Computed values

Crystal	Space group	System	measured	Method	Remark	net magnetic moment μ [μ_B/atom]
UBi2	P4/nmm, #129	-	-	PBEsol	not the ground state	0.67
CoNiAgCu	Pmm2	+1% uniaxial strain along [001]	-	LDA	-	0.46
Mn4NiC2As	P-6m2, #187	ε_biax = +1.6% in the (11-20) plane	-	PBEsol	-	1.05
Gd3HfO	P-4m2, #115	-	-	HSEsol	-	0.00
CaRuO4	I4_1/a, #88	-	-	MS1	not the ground state	0.33
BeMnO2	I-42d, #122	cell parameters taken from BeCdO2	-	RS-DDH	-	1.25
Gd3In5O12	Ia-3d, #230	-	-	HSE12s	-	1.05
La4Ni3PdO10	P-1, #2	-	-	PBEsol	-	0.16
hexagonal Mn3Sn	P63/mmc	-	-	r2SCAN+rVV10	-	2.77
NpB2	P6/mmm, #191	-	saturation moment per atom = 0.1 μB (AlB2 type, approximate, magnetization)	r2SCAN	-	0.00
Co4Ag3In3Sn2	R3m, #160	-	-	r2SCAN	not the ground state; doubtful: the cell isn't fully relaxed	0.35
B2 NiO	-	-	-	LDA	not the ground state	0.96
CoPd2Zn	P4mm, #99	-	-	PBEsol	-	0.47
HfVPtS6	Cm, #8	-	-	r2SCAN	-	0.11
Np2Rh2In	P4/mbm, #127	-	-	optPBE-vdW	-	1.38
GdLa2O4Cl	P4/mmm, #123	-	-	HSE06	-	0.88
FeAg8	I4/mmm	-	-	OFR2	-	0.33
Na3RhO4	I4/mmm, #139	-	-	PBEsol	-	0.25
rutile VO2	P42/mnm	spins parallel	-	r2SCAN	-	0.33
Rb3RhO4	I4/mmm, #139	cell parameters taken from Cs3RhO4	-	HSE06	-	0.25
Sc4RhCo2Hg	R-3m, #166	ε_biax = -1.2% in the (0001) plane	-	HSE12	-	0.35
NpMn2Si2	P4/mmm, #123	-	-	HSE06	-	1.33
MnSn2	I4/mcm, #140	120° spin-spiral state	-	AM05	-	0.00
ordered Ta0.5Nb0.5MnNi2	P4/mmm, #123	uniaxial strain ε = +0.5% along [001]	-	PBEsol	-	0.57